Relaxed structures from a DFT study of interstitial Be at the As core of the 30° Shockley partial in GaAs (F-43m)

They can include metastable forms and reference structures, such as a clean host or a free molecule. Learned potentials proposed many of the starting structures, and made any amorphous part.

The defect in the dipole's cell (As288BeGa288, charge +2), relaxed in r2SCAN:
577
Lattice="21.4436 -19.6645 0.9696 20.3312 19.6645 -0.8532 0 0 16.0337" pbc="T T T"
As 12.499 9.42 -0.363
Ga 28.723 10.211 -0.289
As 17.203 6.136 -0.185
As 24.152 6.117 -0.153
Ga 19.526 6.943 -0.152
Ga 26.459 6.928 -0.207
As 19.493 9.394 -0.165
As 26.427 9.38 -0.211
Ga 14.838 10.224 -0.234
Ga 21.81 10.203 -0.159
As 14.858 12.681 -0.206
Ga 24.115 13.466 -0.154
As 21.912 2.849 -0.071
Ga 17.273 3.687 -0.122
Ga 24.22 3.666 -0.098
As 21.806 12.658 -0.125
Ga 17.191 13.489 -0.133
As 24.135 15.924 -0.08
Ga 22.026 0.397 0.046
As 17.251 15.944 -0.048
Ga 19.58 16.774 -0.023
As 12.971 -0.458 0.144
Ga 15.219 0.413 0.054
Ga 26.859 -2.857 0.236
Ga 12.987 -2.926 0.291
As 31.643 -3.581 0.393
Ga 10.73 -6.321 0.469
Ga 31.623 -6.058 0.492
As 10.759 -3.908 0.474
As 8.392 -7.018 0.591
Ga 6.097 -2.92 0.712
As 6.135 -0.432 0.847
Ga 34.001 -2.805 0.859
Ga 3.892 0.425 0.962
As 41.223 -0.427 1.095
Ga 38.932 0.411 1.157
As 4.2 2.872 1.215
Ga 6.521 3.716 1.2
As 34.164 -0.365 1.277
As 6.641 6.153 1.388
Ga 34.489 3.743 1.504
As 34.526 6.185 1.535
Ga 8.979 6.975 1.526
As 11.46 2.793 1.632
Ga 11.334 10.274 1.611
As 32.191 2.991 1.674
As 13.699 6.144 1.713
Ga 29.909 6.986 1.67
As 29.891 9.427 1.692
As 9.596 -0.645 1.756
Ga 13.77 3.695 1.78
Ga 27.681 3.672 1.849
As 27.622 6.128 1.789
Ga 16.034 6.956 1.802
As 16.007 9.408 1.784
As 22.962 9.383 1.841
Ga 18.335 10.215 1.837
Ga 25.272 10.19 1.802
As 25.261 12.643 1.832
As 18.431 2.854 1.909
As 25.382 2.852 1.91
Ga 20.749 3.669 1.921
As 20.682 6.12 1.861
Ga 22.997 6.931 1.852
As 18.341 12.669 1.873
Ga 20.661 13.482 1.89
As 23.218 -0.422 2.047
As 30.042 -0.409 1.954
Ga 25.52 0.4 2.009
As 20.705 15.938 1.974
Ga 23.019 16.759 1.952
As 16.277 -0.419 2.114
Ga 11.77 0.376 2.084
Ga 18.579 0.406 2.071
As 18.727 -16.79 2.207
Ga 21.031 -15.953 2.173
As 21.041 -3.686 2.19
Ga 16.41 -2.874 2.219
Ga 23.354 -2.871 2.191
As 21.099 -13.501 2.251
Ga 16.494 -12.672 2.312
Ga 23.411 -12.675 2.258
As 16.5 -10.222 2.335
As 23.443 -10.223 2.289
Ga 18.806 -9.406 2.291
Ga 25.764 -9.405 2.33
As 18.787 -6.954 2.274
As 25.764 -6.953 2.305
Ga 21.097 -6.138 2.257
As 14.116 -3.708 2.309
As 28.051 -3.676 2.284
Ga 30.372 -2.819 2.32
Ga 14.155 -6.166 2.354
Ga 28.089 -6.129 2.377
Ga 9.557 -3.04 2.408
Ga 32.17 0.652 2.376
As 30.447 -10.229 2.477
Ga 11.876 -9.453 2.466
As 11.862 -7.008 2.494
As 32.795 -6.922 2.533
Ga 7.233 -6.223 2.61
As 7.25 -3.773 2.66
Ga 7.512 0.339 2.736
Ga 35.14 -6.142 2.756
As 35.192 -3.688 2.842
Ga 37.547 -2.888 2.936
As 2.822 -0.436 2.968
Ga 0.538 0.417 3.032
As 37.791 -0.436 3.145
Ga 35.507 0.365 3.243
As 7.865 2.791 3.363
Ga 10.237 3.749 3.447
As 35.617 2.853 3.46
As 10.178 6.176 3.579
Ga 33.378 6.981 3.56
As 12.505 9.438 3.647
Ga 31.085 3.841 3.689
As 31.05 6.256 3.678
Ga 12.529 6.979 3.685
Ga 28.737 10.209 3.717
As 14.924 2.842 3.829
As 28.842 2.857 3.841
As 17.193 6.126 3.825
Ga 26.467 6.939 3.799
As 19.491 9.391 3.843
As 26.432 9.391 3.796
Ga 14.843 10.238 3.775
Ga 21.811 10.203 3.849
As 14.852 12.694 3.806
As 21.917 2.85 3.933
Ga 17.265 3.676 3.896
Ga 24.222 3.666 3.908
As 24.16 6.119 3.853
Ga 19.521 6.938 3.859
As 21.814 12.66 3.882
Ga 17.186 13.493 3.881
Ga 24.127 13.47 3.854
As 24.172 15.932 3.926
Ga 22.063 0.4 4.042
Ga 28.913 0.378 3.979
As 17.235 15.946 3.973
Ga 19.561 16.773 3.993
As 19.767 -0.42 4.064
As 26.627 -0.423 4.057
Ga 15.066 0.395 4.092
As 22.17 -16.785 4.171
Ga 17.576 -15.964 4.231
Ga 24.48 -15.936 4.178
As 17.577 -3.693 4.218
As 24.529 -3.691 4.219
Ga 19.879 -2.872 4.186
As 12.733 -0.443 4.205
As 17.636 -13.506 4.299
As 24.57 -13.488 4.27
Ga 19.941 -12.681 4.264
Ga 26.888 -12.661 4.331
As 19.96 -10.226 4.293
Ga 22.273 -9.406 4.289
As 15.326 -6.968 4.342
As 22.262 -6.954 4.271
Ga 17.629 -6.146 4.281
Ga 24.581 -6.141 4.294
Ga 12.941 -2.904 4.306
Ga 26.847 -2.865 4.253
As 13.049 -10.247 4.437
As 26.945 -10.209 4.35
Ga 15.347 -9.418 4.352
As 29.297 -6.926 4.409
As 31.66 -3.58 4.399
Ga 29.279 -9.393 4.459
Ga 10.672 -6.164 4.486
Ga 31.63 -6.059 4.5
As 10.639 -3.679 4.5
As 8.383 -7.004 4.601
Ga 6.159 -2.942 4.709
As 6.397 -0.466 4.794
Ga 34.041 -2.843 4.853
Ga 4.07 0.39 4.929
Ga 32.256 0.647 4.859
As 41.152 -0.426 5.128
Ga 38.862 0.414 5.202
As 4.199 2.854 5.195
As 34.381 -0.432 5.274
Ga 6.471 3.757 5.263
Be 8.988 2.708 5.402
As 6.636 6.185 5.373
Ga 34.511 3.749 5.484
As 34.534 6.188 5.544
As 32.229 2.971 5.638
Ga 8.983 6.959 5.569
Ga 11.334 10.271 5.627
As 11.295 2.759 5.7
As 13.67 6.141 5.735
Ga 29.903 6.996 5.709
As 29.889 9.433 5.713
Ga 13.803 3.699 5.801
Ga 27.672 3.677 5.827
As 27.617 6.132 5.798
Ga 16.029 6.943 5.816
As 16 9.399 5.791
As 22.961 9.381 5.849
Ga 18.332 10.207 5.845
Ga 25.271 10.185 5.812
As 25.254 12.636 5.847
As 30.243 -0.352 5.948
As 18.44 2.854 5.915
As 25.375 2.851 5.919
Ga 20.756 3.669 5.926
As 20.684 6.12 5.868
Ga 22.999 6.929 5.857
As 18.344 12.663 5.878
Ga 20.664 13.48 5.895
Ga 23.029 16.767 5.949
Ga 18.601 0.404 6.042
Ga 25.483 0.399 6.047
As 20.714 15.938 5.972
As 16.307 -0.427 6.062
As 23.192 -0.425 6.075
As 18.714 -16.788 6.222
Ga 21.024 -15.951 6.19
As 21.038 -3.688 6.206
Ga 16.414 -2.883 6.212
Ga 23.35 -2.874 6.204
As 21.094 -13.498 6.262
Ga 16.5 -12.669 6.319
Ga 23.404 -12.664 6.273
As 16.501 -10.22 6.349
As 23.444 -10.214 6.298
Ga 18.806 -9.405 6.303
Ga 25.766 -9.395 6.344
As 18.785 -6.953 6.289
As 25.772 -6.941 6.314
Ga 14.16 -6.174 6.348
Ga 21.095 -6.139 6.27
As 14.121 -3.718 6.29
As 28.074 -3.656 6.288
Ga 30.401 -2.782 6.318
Ga 11.607 0.31 6.283
Ga 11.876 -9.457 6.441
As 11.865 -7.014 6.437
Ga 28.101 -6.114 6.384
As 30.45 -10.241 6.494
As 32.791 -6.924 6.547
Ga 7.225 -6.235 6.63
Ga 9.523 -3.051 6.624
As 7.22 -3.789 6.708
Ga 35.134 -6.141 6.778
As 35.176 -3.686 6.878
As 2.867 -0.425 6.913
Ga 7.337 0.354 6.919
Ga 37.527 -2.877 6.957
Ga 0.575 0.419 6.99
As 37.707 -0.419 7.202
As 9.509 -0.656 7.271
Ga 35.41 0.443 7.334
As 7.768 2.825 7.256
As 35.601 2.899 7.481
As 10.16 6.117 7.617
Ga 33.371 6.986 7.567
Ga 10.241 3.664 7.734
Ga 31.087 3.722 7.675
As 31.07 6.174 7.677
Ga 12.507 6.96 7.727
As 12.498 9.423 7.66
Ga 28.722 10.211 7.729
As 28.814 2.881 7.839
As 17.199 6.134 7.836
Ga 26.459 6.927 7.81
As 26.426 9.379 7.806
Ga 14.84 10.225 7.787
As 14.858 12.681 7.812
Ga 29 0.438 7.912
As 14.937 2.848 7.853
As 21.913 2.847 7.944
Ga 17.269 3.686 7.893
Ga 24.221 3.666 7.918
As 24.152 6.117 7.864
Ga 19.526 6.941 7.866
As 19.492 9.393 7.853
Ga 21.81 10.202 7.858
As 21.805 12.657 7.893
Ga 17.192 13.489 7.885
Ga 24.115 13.466 7.864
As 24.136 15.925 7.939
As 26.699 -0.411 8.033
As 17.252 15.944 7.97
Ga 19.581 16.775 7.996
As 19.724 -0.418 8.083
Ga 15.22 0.403 8.068
Ga 22.028 0.396 8.062
As 22.189 -16.784 8.175
Ga 17.577 -15.959 8.248
Ga 24.503 -15.938 8.189
As 17.561 -3.689 8.231
As 24.539 -3.683 8.226
Ga 19.866 -2.87 8.196
As 12.972 -0.468 8.171
As 17.635 -13.502 8.311
As 24.576 -13.489 8.269
Ga 19.941 -12.679 8.277
Ga 26.893 -12.663 8.342
As 19.964 -10.225 8.302
Ga 22.276 -9.403 8.301
As 22.268 -6.951 8.28
Ga 17.617 -6.144 8.292
Ga 24.587 -6.135 8.303
Ga 12.987 -2.939 8.309
Ga 26.859 -2.857 8.253
As 13.028 -10.228 8.447
As 26.946 -10.21 8.361
Ga 15.335 -9.418 8.362
As 15.311 -6.964 8.354
As 29.293 -6.926 8.419
As 31.643 -3.581 8.411
Ga 29.28 -9.393 8.472
Ga 10.73 -6.328 8.488
Ga 31.624 -6.058 8.513
As 10.758 -3.915 8.498
As 8.391 -7.018 8.611
Ga 6.098 -2.922 8.73
Ga 34.001 -2.805 8.877
As 6.139 -0.432 8.878
Ga 3.898 0.432 8.979
As 41.225 -0.426 9.114
Ga 38.933 0.411 9.176
As 4.226 2.881 9.21
As 34.163 -0.365 9.295
Ga 6.544 3.746 9.383
As 6.643 6.181 9.382
Ga 34.489 3.744 9.523
As 34.526 6.185 9.553
Ga 8.99 6.962 9.595
Ga 11.334 10.271 9.639
As 11.454 2.796 9.75
As 32.191 2.991 9.691
As 13.698 6.141 9.747
Ga 29.909 6.987 9.687
As 29.891 9.427 9.709
As 9.583 -0.642 9.792
Ga 13.767 3.692 9.828
As 27.622 6.128 9.806
Ga 16.033 6.956 9.827
As 16.006 9.408 9.804
Ga 25.272 10.191 9.819
As 25.262 12.644 9.85
As 18.429 2.855 9.924
As 25.382 2.852 9.926
Ga 20.747 3.669 9.934
Ga 27.681 3.672 9.866
As 20.682 6.121 9.879
Ga 22.997 6.931 9.869
As 22.962 9.384 9.858
Ga 18.335 10.216 9.856
As 18.342 12.67 9.891
Ga 20.662 13.484 9.908
As 30.042 -0.409 9.971
Ga 25.52 0.4 10.025
As 20.71 15.941 9.991
Ga 23.024 16.767 9.972
As 16.276 -0.417 10.131
As 23.218 -0.422 10.065
Ga 11.767 0.367 10.106
Ga 18.578 0.406 10.085
As 18.73 -16.79 10.226
Ga 21.036 -15.953 10.195
As 21.041 -3.686 10.208
Ga 16.409 -2.873 10.234
Ga 23.354 -2.872 10.209
As 21.101 -13.5 10.269
Ga 16.494 -12.672 10.33
Ga 23.412 -12.674 10.283
As 23.444 -10.222 10.308
Ga 18.806 -9.406 10.309
As 18.787 -6.954 10.293
As 25.764 -6.95 10.325
Ga 21.097 -6.138 10.276
As 14.117 -3.711 10.329
As 28.051 -3.675 10.301
Ga 30.372 -2.819 10.337
As 16.5 -10.222 10.353
Ga 25.763 -9.402 10.355
Ga 14.155 -6.168 10.371
Ga 28.089 -6.128 10.396
Ga 9.555 -3.036 10.43
Ga 32.17 0.652 10.393
As 30.451 -10.238 10.504
Ga 11.876 -9.454 10.484
As 11.862 -7.01 10.514
As 32.795 -6.924 10.553
Ga 7.232 -6.217 10.629
As 7.249 -3.767 10.682
Ga 35.14 -6.144 10.775
Ga 7.5 0.398 10.763
As 35.192 -3.689 10.859
Ga 37.548 -2.889 10.953
As 2.834 -0.428 10.989
Ga 0.547 0.418 11.049
As 37.792 -0.437 11.162
Ga 35.508 0.366 11.26
As 7.808 2.815 11.29
As 35.618 2.854 11.477
Ga 10.173 3.61 11.647
As 10.17 6.087 11.618
Ga 33.378 6.982 11.577
Ga 31.084 3.841 11.706
As 31.05 6.256 11.695
Ga 12.502 6.95 11.723
As 12.499 9.417 11.668
Ga 28.737 10.212 11.734
As 17.196 6.128 11.845
Ga 26.467 6.94 11.815
As 26.432 9.392 11.813
Ga 14.835 10.229 11.795
As 14.85 12.688 11.823
As 14.934 2.854 11.867
As 21.916 2.851 11.948
As 28.841 2.857 11.858
Ga 17.264 3.676 11.912
Ga 24.221 3.667 11.923
As 24.16 6.12 11.87
Ga 19.521 6.94 11.876
As 19.494 9.393 11.861
Ga 21.812 10.206 11.866
As 21.817 12.663 11.9
Ga 17.183 13.49 11.898
Ga 24.13 13.477 11.871
As 24.18 15.94 11.943
Ga 28.913 0.378 11.996
As 17.235 15.945 11.99
Ga 19.562 16.773 12.009
As 19.765 -0.418 12.08
As 26.626 -0.422 12.074
Ga 15.062 0.407 12.106
Ga 22.061 0.401 12.058
As 22.19 -16.784 12.186
Ga 17.578 -15.964 12.249
Ga 24.513 -15.945 12.204
As 17.576 -3.691 12.236
As 24.529 -3.691 12.238
Ga 19.878 -2.87 12.202
As 12.737 -0.444 12.225
As 17.637 -13.506 12.316
As 24.58 -13.493 12.286
Ga 19.942 -12.681 12.283
As 19.961 -10.226 12.311
Ga 22.274 -9.407 12.309
As 22.262 -6.954 12.289
Ga 17.628 -6.144 12.298
Ga 24.581 -6.142 12.315
Ga 12.941 -2.898 12.322
Ga 26.846 -2.864 12.269
Ga 26.903 -12.672 12.362
As 26.95 -10.216 12.369
Ga 15.346 -9.417 12.369
As 15.326 -6.967 12.36
As 29.297 -6.924 12.426
As 31.66 -3.579 12.416
As 13.049 -10.247 12.455
Ga 29.281 -9.391 12.48
Ga 10.671 -6.159 12.504
Ga 31.629 -6.058 12.518
As 10.639 -3.676 12.519
As 8.383 -7.002 12.618
Ga 6.166 -2.917 12.734
As 6.414 -0.446 12.828
Ga 34.041 -2.843 12.87
Ga 32.256 0.647 12.877
Ga 4.087 0.41 12.951
As 41.155 -0.426 13.142
Ga 38.865 0.414 13.217
As 4.247 2.869 13.22
As 34.381 -0.432 13.29
Ga 6.58 3.687 13.287
As 6.648 6.143 13.386
Ga 34.51 3.749 13.501
As 34.534 6.188 13.561
Ga 8.983 6.951 13.574
Ga 11.331 10.27 13.641
As 11.389 2.785 13.73
As 32.228 2.971 13.654
Ga 29.903 6.996 13.725
As 29.889 9.434 13.729
Ga 13.73 3.662 13.83
Ga 27.67 3.677 13.844
As 13.684 6.121 13.751
As 27.617 6.133 13.814
Ga 16.02 6.944 13.831
As 16.002 9.399 13.808
Ga 25.272 10.188 13.828
As 18.444 2.856 13.931
As 25.373 2.852 13.935
Ga 20.756 3.67 13.943
As 20.686 6.121 13.885
Ga 22.999 6.93 13.874
As 22.962 9.382 13.866
Ga 18.332 10.21 13.862
As 25.257 12.639 13.863
As 18.345 12.664 13.895
Ga 20.665 13.482 13.911
As 30.243 -0.351 13.965
As 20.716 15.939 13.989
Ga 23.03 16.771 13.964
As 16.303 -0.423 14.078
As 23.19 -0.424 14.092
Ga 18.597 0.407 14.058
Ga 25.481 0.4 14.064
As 18.721 -16.788 14.237
Ga 21.034 -15.954 14.203
As 21.037 -3.686 14.222
Ga 16.412 -2.877 14.228
Ga 23.348 -2.872 14.221
As 21.099 -13.5 14.279
Ga 16.5 -12.668 14.335
Ga 23.412 -12.671 14.289
As 23.446 -10.219 14.315
Ga 18.806 -9.404 14.32
As 18.784 -6.952 14.306
As 25.774 -6.948 14.333
Ga 21.094 -6.138 14.287
As 14.12 -3.714 14.306
As 28.073 -3.655 14.304
Ga 30.4 -2.782 14.335
Ga 11.624 0.378 14.29
As 16.501 -10.219 14.366
Ga 25.77 -9.405 14.363
Ga 14.16 -6.17 14.365
Ga 28.099 -6.112 14.4
As 30.451 -10.245 14.507
Ga 11.876 -9.456 14.458
As 11.866 -7.013 14.454
As 32.791 -6.924 14.562
Ga 7.227 -6.228 14.647
Ga 9.523 -3.026 14.639
As 7.225 -3.783 14.726
Ga 35.133 -6.142 14.794
As 35.176 -3.686 14.894
As 2.869 -0.423 14.924
Ga 37.527 -2.877 14.973
Ga 0.577 0.418 15.006
Ga 7.354 0.416 14.955
As 37.707 -0.419 15.216
As 9.518 -0.627 15.265
Ga 35.411 0.443 15.35
As 7.77 2.84 15.313
As 35.601 2.899 15.496
Ga 10.148 3.63 15.626
As 10.161 6.1 15.615
Ga 33.37 6.986 15.584
Ga 31.086 3.722 15.691
As 31.069 6.175 15.693
Ga 12.499 6.954 15.719
Ga 28.999 0.438 15.929
As 14.958 2.853 15.859
As 28.813 2.881 15.855
As 26.698 -0.411 16.05
As 19.722 -0.417 16.099
As 22.191 -16.787 16.192
Ga 24.511 -15.949 16.191
As 17.56 -3.687 16.246
As 24.539 -3.684 16.242
Ga 19.865 -2.868 16.213
Ga 17.578 -15.959 16.261
As 17.636 -13.502 16.326
As 24.582 -13.498 16.288
Ga 19.942 -12.68 16.291
Ga 26.91 -12.693 16.35
As 19.965 -10.225 16.318
Ga 22.277 -9.404 16.316
As 22.268 -6.952 16.296
Ga 17.616 -6.142 16.308
Ga 24.587 -6.136 16.318
As 26.951 -10.231 16.379
Ga 15.334 -9.416 16.378
As 15.311 -6.963 16.371
As 29.292 -6.925 16.432
As 13.028 -10.228 16.463
Ga 29.277 -9.391 16.476
